DFT results

1. TaCuGaAl [Pmmm, #47]: DFT (r2SCAN) elastic tensor component C44 109 GPa, elastic tensor component C55 88.4 GPa, elastic tensor component C66 103 GPa
2. La₆Bi₅Sb [C2/m, #12]: r²SCAN+rVV10 elastic tensor component C46 18.5 GPa
3. La₃Ga₄ [Immm, #71]: DFT (r2SCAN) elastic tensor component C11 126 GPa, elastic tensor component C12 29.4 GPa, elastic tensor component C13 26.9 GPa, elastic tensor component C22 92.8 GPa, elastic tensor component C23 31.6 GPa, elastic tensor component C33 112 GPa
4. Cu₂GaSe₂S [Cc, #9]: DFT (r2SCAN) elastic tensor component C44 18.1 GPa, elastic tensor component C55 24.3 GPa, elastic tensor component C66 31.9 GPa, elastic tensor component C15 10.0 GPa, elastic tensor component C25 -10.0 GPa, elastic tensor component C35 -1.0 GPa
5. Ba₂TeS [Pmmn, #59]: r²SCAN+rVV10 elastic tensor component C44 14.2 GPa, elastic tensor component C55 38.5 GPa, elastic tensor component C66 14.4 GPa
6. molybdenum mononitride [P6₃/mmc, #194]: DFT (r2SCAN) elastic tensor component C11 637 GPa, elastic tensor component C12 219 GPa, elastic tensor component C13 220 GPa, elastic tensor component C33 776 GPa, elastic tensor component C44 229 GPa
7. BaCu₂Zn [R-3m, #166]: DFT (r2SCAN) elastic tensor component C11 108 GPa, elastic tensor component C12 46.7 GPa, elastic tensor component C13 23.7 GPa, elastic tensor component C33 77.5 GPa, elastic tensor component C44 8.2 GPa, elastic tensor component C14 -0.2 GPa
8. Pd₂Pt₉Ag [P4/mmm, #123]: DFT (r2SCAN) elastic tensor component C11 294 GPa, elastic tensor component C12 208 GPa, elastic tensor component C13 212 GPa, elastic tensor component C33 301 GPa, elastic tensor component C44 84.3 GPa, elastic tensor component C66 86.3 GPa
9. LaPd₄Cu [Cmmm, #65]: DFT (r2SCAN) elastic tensor component C11 192 GPa, elastic tensor component C12 112 GPa, elastic tensor component C13 95.0 GPa, elastic tensor component C22 196 GPa, elastic tensor component C23 89.4 GPa, elastic tensor component C33 229 GPa
10. Sc₂AgZn₃ [Fmmm, #69]: DFT (r2SCAN) elastic tensor component C11 114 GPa, elastic tensor component C12 48.7 GPa, elastic tensor component C13 51.4 GPa, elastic tensor component C22 187 GPa, elastic tensor component C23 59.6 GPa, elastic tensor component C33 185 GPa
11. Ca₄AsNTe [Cmcm, #63]: r²SCAN+rVV10 elastic tensor component C11 111 GPa, elastic tensor component C12 25.7 GPa, elastic tensor component C13 30.5 GPa, elastic tensor component C22 117 GPa, elastic tensor component C23 28.0 GPa, elastic tensor component C33 110 GPa
12. Ag₂MnF₅ [C2/c, #15]: r²SCAN+U elastic tensor component C11 77.7 GPa, elastic tensor component C12 32.9 GPa, elastic tensor component C13 47.1 GPa, elastic tensor component C22 90.4 GPa, elastic tensor component C23 59.6 GPa, elastic tensor component C33 104 GPa
13. SrCu2GeSi [I4mm]: DFT (r2SCAN) elastic tensor component C11 173 GPa, elastic tensor component C12 29.4 GPa, elastic tensor component C13 55.1 GPa, elastic tensor component C33 150 GPa, elastic tensor component C44 60.4 GPa, elastic tensor component C66 43.5 GPa
14. Li2O2 [P-6m2]: DFT (r2SCAN) elastic tensor component C11 177 GPa, elastic tensor component C12 66.8 GPa, elastic tensor component C13 -7.4 GPa, elastic tensor component C33 267 GPa, elastic tensor component C44 12.2 GPa
15. Ta₄Co₄Si₇ [I4/mmm, #139]: DFT (r2SCAN) elastic tensor component C11 447 GPa, elastic tensor component C12 154 GPa, elastic tensor component C13 124 GPa, elastic tensor component C33 439 GPa, elastic tensor component C44 128 GPa, elastic tensor component C66 145 GPa
16. CuSi2P3 [Cc]: DFT (r2SCAN) elastic tensor component C46 -16.6 GPa
17. Ag₂In₂Te₃Se [C2, #5]: r²SCAN+rVV10 elastic tensor component C44 18.6 GPa, elastic tensor component C55 11.9 GPa, elastic tensor component C66 19.8 GPa, elastic tensor component C15 -5.7 GPa, elastic tensor component C25 0.7 GPa, elastic tensor component C35 5.1 GPa
18. Cu₂C₅NH₄SCl [Pc, #7]: DFT (r2SCAN) elastic tensor component C44 12.1 GPa, elastic tensor component C55 9.2 GPa, elastic tensor component C66 6.3 GPa, elastic tensor component C15 -4.0 GPa, elastic tensor component C25 -6.0 GPa, elastic tensor component C35 -5.2 GPa
19. Hf₅TaC₄ [C2/m, #12]: DFT (r2SCAN) elastic tensor component C44 15.5 GPa, elastic tensor component C55 105 GPa, elastic tensor component C66 132 GPa, elastic tensor component C15 1.3 GPa, elastic tensor component C25 3.5 GPa, elastic tensor component C35 -1.8 GPa
20. Sr₂Rh₅Si₄ [Fmmm, #69]: DFT (r2SCAN) elastic tensor component C11 259 GPa, elastic tensor component C12 58.0 GPa, elastic tensor component C13 104 GPa, elastic tensor component C22 160 GPa, elastic tensor component C23 99.8 GPa, elastic tensor component C33 207 GPa
21. TiPtCuZn [F-43m, #216]: DFT (r2SCAN) elastic tensor component C11 189 GPa, elastic tensor component C12 168 GPa, elastic tensor component C44 83.7 GPa
22. Y2Pt4InAl [P-3m1]: DFT (r2SCAN) elastic tensor component C11 202 GPa, elastic tensor component C12 133 GPa, elastic tensor component C13 99.5 GPa, elastic tensor component C33 177 GPa, elastic tensor component C44 53.5 GPa, elastic tensor component C14 7.9 GPa
23. WRh₅Ga₄ [P4/mmm, #123]: DFT (r2SCAN) elastic tensor component C11 394 GPa, elastic tensor component C12 121 GPa, elastic tensor component C13 196 GPa, elastic tensor component C33 276 GPa, elastic tensor component C44 113 GPa, elastic tensor component C66 86.7 GPa
24. Mg3(PO4)2·8H2O [C2/m]: r²SCAN+rVV10 elastic tensor component C44 29.3 GPa, elastic tensor component C55 54.4 GPa, elastic tensor component C66 20.8 GPa, elastic tensor component C15 14.8 GPa, elastic tensor component C25 -2.7 GPa, elastic tensor component C35 5.9 GPa
25. CoCrSe₄ [P2/m, #10]: r²SCAN+rVV10 elastic tensor component C44 27.9 GPa, elastic tensor component C55 16.5 GPa, elastic tensor component C66 15.3 GPa, elastic tensor component C15 -0.2 GPa, elastic tensor component C25 7.0 GPa, elastic tensor component C35 -10.0 GPa
26. AuN₂Te [P-1, #2]: r²SCAN+rVV10 elastic tensor component C45 0.8 GPa, elastic tensor component C46 -0.6 GPa, elastic tensor component C56 -0.8 GPa
27. Y₂Mo₃Si₄ [P2₁/c, #14]: DFT (r2SCAN) elastic tensor component C11 291 GPa, elastic tensor component C12 112 GPa, elastic tensor component C13 92.0 GPa, elastic tensor component C22 286 GPa, elastic tensor component C23 86.3 GPa, elastic tensor component C33 318 GPa
28. Y₂Sc₃Ru₂ [C2/m, #12]: DFT (r2SCAN) elastic tensor component C11 100 GPa, elastic tensor component C12 70.3 GPa, elastic tensor component C13 45.8 GPa, elastic tensor component C22 106 GPa, elastic tensor component C23 62.9 GPa, elastic tensor component C33 110 GPa
29. Y₆Sb₅S [C2/m, #12]: r²SCAN+rVV10 elastic tensor component C46 19.3 GPa
30. Hf₃Zr₃NiSn₂ [P-62m, #189]: DFT (r2SCAN) elastic tensor component C11 211 GPa, elastic tensor component C12 69.2 GPa, elastic tensor component C13 99.1 GPa, elastic tensor component C33 149 GPa, elastic tensor component C44 88.4 GPa
31. Y₂PtSi₂ [C2/m, #12]: DFT (r2SCAN) elastic tensor component C44 69.7 GPa, elastic tensor component C55 55.7 GPa, elastic tensor component C66 71.4 GPa, elastic tensor component C15 3.1 GPa, elastic tensor component C25 6.3 GPa, elastic tensor component C35 16.2 GPa
32. Bi₃InS₆ [Cmc2₁, #36]: r²SCAN+rVV10 elastic tensor component C11 91.3 GPa, elastic tensor component C12 27.8 GPa, elastic tensor component C13 53.0 GPa, elastic tensor component C22 84.6 GPa, elastic tensor component C23 38.4 GPa, elastic tensor component C33 105 GPa